Simulation summary

We ran PET-OMat-S (machine-learned potential) on In$_5$GaAs$_3$Sb$_3$ (space group Pmm2) and found that its incompressibility is 43 GPa.

When ordered AgCd$_{0.5}$Zn$_{1.5}$GaS$_4$ (space group P1) is calculated with SevenNet-0 (machine-learned potential), the atomic volume is 21.9 Å³ per atom.

We ran GAM on CoNi$_6$Sb (space group P4/mmm) (+1% biaxial strain in the (110) plane, other dimensions held) and found that its calculated electronic band gap is 0.00 eV.

We ran PET-OMat-S (machine-learned potential) on FeCu$_2$Al$_4$ (space group R3m) (R3m order with 75% unlike pairs) and found that its Voigt–Reuss–Hill shear modulus is 55.58 GPa, its E$_{Hill}$ is 142.8 GPa, its highest zone-center phonon frequency of the computed cell is 357.9 1/cm, its relative energy vs. the R-3m ordering with 100% heteroatomic pairs is 37.78 meV/atom, its polycrystalline Poisson's ratio ν (Hill average) is 0.284 and its longitudinal wave velocity of the polycrystalline aggregate is 6.110 km s⁻¹.

When Se (space group C2/c) (at 8 GPa) is calculated with TASK (remark: doubtful: so small a gap may close between the k-points), the calculated electronic band gap is 0.05 eV. Measurements on Se (hexagonal tellurium structure) at ambient pressure find a band gap of 1.8 eV (298 K).

We ran LDA+U on SrNiCl6 (space group R-3) and found that its calculated direct gap E$_g$,dir is 0.732 eV.

When SnO (space group Cmce) is calculated with mBEEF, the calculated direct gap E$_g$,dir is 2.088 eV. As measured, SnO (P4/nmm) has a smallest direct gap of 2.5 eV.

When ordered Mg$_{0.5}$Hg$_{0.5}$Se$_{0.75}$Te$_{0.25}$ (space group Cm) (on the lattice of Cd2Hg2Se3Te) is calculated with DFT-PBEsol, the nearest-neighbor distance averaged over all atoms is 2.658 Å and the average Mg-site bond length (4 nearest neighbors) is 2.641 Å.

We ran DFT-PBEsol on Mg$_3$CrO$_6$ (space group R3) (on the lattice of Mg3MoO6) and found that its Voigt–Reuss–Hill shear modulus is 36.15 GPa, its E$_{Hill}$ is 92.59 GPa, its second-order elastic constant C$_{11}$ is 177.1 GPa, its second-order elastic constant C$_{12}$ is 57.05 GPa and its second-order elastic constant C$_{13}$ is 10.67 GPa.

When Cs$_2$MoOBr$_5$ (space group I4mm) is calculated with r2SCAN+rVV10, the max. atomic spin moment m$_s$ is 0.897 Bohr magnetons.

We ran HISS on V6CSb (space group R-3) and found that its electronic density of states near the Fermi level (within about 0.2 eV) is 0.486 states/eV per atom.

We ran DFT-r2SCAN on Na2TcFCl5 (space group I4mm) and found that its ΔH$_f$ is -1.48 eV atom⁻¹.

We ran PET-OMAD-S (machine-learned potential) on W$_2$P$_3$ (space group C2/m) (remark: without LO-TO splitting) and found that its highest phonon wavenumber at q = 0 (without LO–TO splitting) is 466 1/cm.

When RbZnAuTe2 (space group Cmme) (+2.4% biaxial strain in the (010) plane) is calculated with r2SCANh, the calculated electronic band gap is 2.02 eV.

We ran DFT-PBEsol on LiSmPd$_2$P$_2$ (space group P-3m1) (-2.4% uniaxial strain along [1-100]) and found that its net magnetization is 0.92 μB/atom.

When ordered HgAs$_{0.75}$P$_{1.25}$ (space group P1) is calculated with DFT-r2SCAN, the ΔH$_f$ is 0.03 eV atom⁻¹.

We ran r2SCAN+D3(BJ)-ATM on C$_8$H$_{26}$Al$_2$N$_4$ (space group P-1) (-1% biaxial strain in the (001) plane) and found that its hole effective mass m$_h$* harmonically averaged over directions is 2.940 m₀, its energy difference ΔE with respect to the unstrained lattice is 0.098 meV/atom and its mean in-plane stress σ$_∥$ (positive = tensile) is -0.210 GPa.

We ran DFT-HSE06 on ordered Zn$_{0.4}$Hg$_{0.6}$Te (space group I-4m2) (on the lattice of Cd2Hg3Te5) and found that its calculated direct gap E$_g$,dir is 0.496 eV.

When ordered Cd$_{0.8}$Hg$_{0.2}$S$_{0.8}$Te$_{0.2}$ (space group Cm) is calculated with Stillinger-Weber (force field), the incompressibility is 58 GPa.

We ran WC on NiAg$_2$Cu$_2$Ir$_2$ (space group P1) (Cm order with 46% unlike pairs) and found that its calculated electronic band gap is 0.00 eV.

When Cd4La3LuPd8 (space group R-3m) is calculated with PET-OMat-S (machine-learned potential) (remark: without LO-TO splitting), the highest phonon wavenumber at q = 0 (without LO–TO splitting) is 177 1/cm.

When Ta$_3$Mo$_4$ (space group R3m) is calculated with PET-OMat-S (machine-learned potential), the ΔH$_f$ is -0.13 eV atom⁻¹.

When Cd8SeS3Te4 (space group Pm) is calculated with TPSS, the calculated direct gap E$_g$,dir is 0.240 eV.

When NdAs2O4Cl (space group P4/mmm) is calculated with DFT-HSE06, the max. atomic spin moment m$_s$ is 2.825 Bohr magnetons.